Calculated properties

an antiparallel bilayer of HfS2 in AbC AcB stacking (under a vertical pressure of 1 GPa, sites lettered from the bottom, anions in capitals) was studied in rev-vdW-DF2 (remark: not checked against measurements), where its energy of the valence band top measured from the vacuum level above equals -6.458 eV and its CB edge position vs. top vacuum level equals -5.343 eV.
an SnS-type monolayer of SnSe (at +2% biaxial strain, relaxed from a polar start) was studied in r²SCAN+rVV10 (remark: not checked against measurements), where its valence band maximum relative to the vacuum above (at 0.78 of the way from Γ to X) equals -4.860 eV and its conduction band minimum relative to the vacuum above (at 0.80 of the way from Γ to X) equals -3.280 eV.
Within r²SCAN+rVV10, a 3-layer stack of GaSe in AbbA BccB CbbC stacking (atomic planes listed from the bottom, A/B/C for anions and a/b/c for cations) (remark: not checked against measurements) is found to have a highest valence-band energy minus the top-side vacuum energy, at 0.11 of the way from the Γ point to the K point of -5.584 eV, a VBM weight on layer 1 from the bottom of 25 %, a VBM weight on layer 2 from the bottom of 50 %, a VBM weight on layer 3 from the bottom of 24 %, an energy of the conduction band bottom at the zone centre with the top-side vacuum level set to zero of -3.753 eV and a layer-resolved CBM weight (layer 1, numbered bottom to top) of 31 %.
a 3-monolayer-thick WSe2 film stacked as AbA BaB AbA (atomic planes listed from the bottom, A/B/C for anions and a/b/c for cations) was studied in DFT (LDA) (remark: not checked against measurements), where its energy of the valence band top measured from the vacuum level above equals -5.121 eV and its CB edge position vs. top vacuum level equals -4.059 eV.
Within HSE06 on r²SCAN+rVV10 geometries, the SnSe2(1L)/Ga2Se3(1L) stack (polar Ga2Se3, α-In2Se3 prototype) (1×1 SnSe2 overlayer on the sixfold side of a 1×1 polar layer strained to match it, polarization directed away from the overlayer) (remark: not checked against measurements) is found to have an E_VBM − E_vac(top) at 0.29 of the way from Γ to M of -6.539 eV, a VBM weight on layer 1 from the bottom of 7 %, a VBM weight on layer 2 from the bottom of 93 %, a conduction band minimum at M relative to the top vacuum level of -5.055 eV, a layer-resolved CBM weight (layer 1, numbered bottom to top) of 8 % and a layer-resolved CBM weight (layer 2, numbered bottom to top) of 92 %.
Within DFT-PBEsol, an SnS-type monolayer of SnS (at +4% strain along the armchair axis with the other axis held, relaxed from a polar start) (remark: not checked against measurements) is found to have an energy of the valence band top measured from the vacuum level above of -4.608 eV and a CB edge position vs. top vacuum level of -3.341 eV.
Within HSE06 on r²SCAN+rVV10 geometries, a parallel bilayer of InSe in AbbA BccB stacking (under a vertical pressure of 8 GPa, sites lettered from the bottom, anions in capitals) (remark: not checked against measurements) is found to have a highest valence-band energy minus the top-side vacuum energy, at 0.19 of the way from the Γ point to the K point of -5.770 eV, a VBM weight on layer 1 from the bottom of 52 %, a VBM weight on layer 2 from the bottom of 48 %, an energy of the conduction band bottom at the zone centre with the top-side vacuum level set to zero of -4.238 eV, a layer-resolved CBM weight (layer 1, numbered bottom to top) of 43 % and a layer-resolved CBM weight (layer 2, numbered bottom to top) of 57 %.
a parallel bilayer of WSi2N4 on MoSi2N4 in AbBcBbA CaAbAaC stacking (stacking notation starts at the bottom, capitals mark anions, common in-plane lattice imposed on the layers) was studied in HSE06 on r²SCAN+rVV10 geometries (remark: not checked against measurements), where its valence-band maximum (VBM) at Γ vs. vacuum above the slab equals -5.566 eV, its VBM weight on layer 1 from the bottom equals 1 %, its VBM weight on layer 2 from the bottom equals 99 %, its CBM at K vs. vacuum (top surface) equals -3.629 eV, its layer-resolved CBM weight (layer 1, numbered bottom to top) equals 100 % and its layer-resolved CBM weight (layer 2, numbered bottom to top) equals 0.00 %.